DFT results

individual Pd atom on free-standing graphene with a pore-6 defect (six atoms of one ring removed), its 6 edge atoms each decorated with a single F, at the site where it adsorbs; r2SCAN+rVV10 (remark: this method missed its lab check); distance of the atom from the monolayer mid-plane 1.95 angstrom
one Nb atom on a perfect, vacancy-free 1H-MoS$_2$ ML sheet (freestanding), at the energy maximum along the penetration reaction coordinate; r2SCAN+rVV10; distance of the atom from the monolayer mid-plane 0.69 angstrom; QTAIM charge of Nb 1.42 e; local magnetic moment on the Nb atom from Hirshfeld partitioning 0.10 μB; net spin magnetization 1 μB; minimum Nb–S distance 2.31 angstrom; minimum Nb–Mo distance 2.51 angstrom
one Pd atom on a perfect, vacancy-free 1H-NbS$_2$ ML sheet (freestanding), at the energy maximum along the penetration reaction coordinate; rev-vdW-DF2; distance of the atom from the monolayer mid-plane 0.82 angstrom; QTAIM charge of Pd 0.00 e; local magnetic moment on the Pd atom from Hirshfeld partitioning 0.00 μB; net spin magnetization 0 μB; minimum Pd–S distance 2.30 angstrom; minimum Pd–Nb distance 2.58 angstrom
one In atom on free-standing monolayer 1T-HfS2 with two S vacancies, one in each face and as close as they can be, where it lands; r2SCAN+rVV10 (remark: this method missed its lab check); distance of the atom from the monolayer mid-plane 2.85 angstrom